Calculated properties

We ran r2SCAN + spin-orbit coupling on Fr2CuInCl6 (Fm-3m) and found that its energy separation of the spin-split valence bands is 0.00 meV, its α (VB spin splitting) is 0.00 eV Å, its conduction-band spin splitting Δc is 0.00 meV and its linear spin-splitting coefficient of the conduction band is 0.00 eV Å.

We ran r²SCAN on BaCaMg2Ni (P4/mmm) and found that its lightness (L*) is 77, its a* value is -2, its b* (CIELAB color) is 2 and its CIE 1976 a,b chroma is 3.